At the PET-OMAD-S (machine-learned potential) level, VGeSi (I4mm) shows an atomic volume of 13.4 Å³ per atom.